Calculated properties

Compound	Space group	System	Theory	Remark	Vacuum work function [eV]	observed
TiIrO$_4$(010)	No. 65	12.9 Å thick film	DFT-LDA	-	6.15	-
TiAl(11$\bar{2}$0)	No. 187	5.8 Å thick film	r2SCAN meta-GGA	-	3.47	-
In2Al2Se3Te3	Pm	sheet, 1 layer	PBE+D4	doubtful	5.03	-
WMoSi$_4$(100)	No. 12	4.1 Å thick film	RPBE	-	4.49	-
RuCuAl$_4$(100)	No. 129	8.3 Å thick film	GGA-PBE	-	4.14	-
NiSi2	Fm-3m	(110) surface, 7.7 Å film	GGA-PBE	-	4.60	NiSi2 (Fm-3m): work function = 5.03 eV
orthorhombic NiGe	Pnma	(010) surface, 5.1 Å film	RPBE	-	4.09	-
Cu	-	(001) film, about 11 Å thick	GGA-PBEsol	-	4.67	-
WMoO$_6$	No. 38	two-dimensional crystal, layer count 2	GGA-PBEsol	doubtful	7.99	-
Cu$_3$Pt(111)	No. 221	4.3 Å thick film	RPBE	-	4.87	-
B$_3$SbAs$_2$(010)	No. 44	20.9 Å thick film	GGA-PBEsol	doubtful	4.77	-
InBi(110)	No. 216	14.5 Å thick film	GGA-PBE	-	4.12	-